Calculated properties

DFT (PBEsol) run on migration of the rhodium self-interstitial along the Σ3 (111) symmetric grain boundary ([11̄0] tilt axis) in CsCl-type RhAl (remark: not checked against measurements; the defect's lowest form includes an antisite, and might come apart) finished: defect formation energy at the boundary minus that of the same defect in bulk RhAl = -5.52 eV